crystal  symmetry  case  method  remark  Si-29 contact hyperfine constant [MHz]  axial spin-dipolar term b of the ²⁹Si A-tensor (A∥ = a$_{iso}$ + 2b) [MHz]
diamond cubic Si  Fd-3m  Zn on Si's site next to interstitial F, charge 0, spin 1/2, about Cs symmetry, nucleus: Si with 3 Si at 2.32 to 2.34 Å and 1 Zn at 2.51 Å, with the most spin  DD-PBE0 on HSE06 geometries  the isotropic part lacks core polarization  -69.9  -36.9
4H-SiC  -  carbon–silicon divacancy, 4H polytype, charge -1, spin 1/2, on the quasi-cubic site of C and the quasi-cubic site of Si, about Cs symmetry, nucleus: Si with 4 C at 1.80 to 1.92 Å, 4.84 Å from the atom with the most spin, mean of 2 alike  HSE06  the isotropic part lacks core polarization  3.68  -0.66